Simulation summary

DFT-HSE06 gives a neutral Zr vacancy (V_{Zr}) (site 2 of 5) in intermetallic HfZr₁₂Al₃ (P4/mmm) (supercell of 32 atoms) a density of states within about 0.4 eV of the Fermi level of 0.791 states/eV per atom.

DFT-PBEsol gives intermetallic MnRuCoSn (110) (F-43m) (t_film = 8.6 Å) a mean distance to the nearest neighbour of 2.504 Å, a distance between the film's outermost nuclei of 6.984 Å and a shortest distance between two atoms of 2.417 Å.

DFT-r2SCAN predicts that a substitutional Cd impurity at the Mg site (Cd_{Mg}) in intermetallic Mg₂Pd₃Sn₃ (P6₃/mcm) (1-in-8 replacement) has a density of states within about 0.4 eV of the Fermi level of 0.315 states/eV per atom.

DFT (LDA) predicts that a neutral Ti vacancy (site 1 of 5) in Ti12InSn3 (Pmmm) (32-atom cell) has a density of states within about 0.4 eV of the Fermi level of 1.488 states/eV per atom.

DFT-r2SCAN predicts that a neutral Fe vacancy (V_{Fe}) in intermetallic MnFeCo₂Ni₄ (P4mm) (supercell of 32 atoms) has a density of states within about 0.4 eV of the Fermi level of 0.776 states/eV per atom, a spin polarisation near the Fermi level of -56.69 %, a net spin moment of the cell of 47.96 μB and a largest spin moment on one atom of 3.628 μB.

DFT-PBEsol predicts that Na₂TeF₆ (P312) (remark: doubtful) has a volume of 15.4 Å³ per atom.

DFT-HSE06 gives calcium ruthenium trioxide (11-20) (R-3c) (t_film = 5.5 Å) (remark: doubtful: the run may have ended in a false, metastable or unconverged electronic or spin state) an ionization energy of 5.38 eV.

vdW-DF2 predicts that a neutral Ba vacancy in Ba2SrPd4Sn3 (P-4m2) (30-atom cell) has a density of states within about 0.4 eV of the Fermi level of 0.570 states/eV per atom.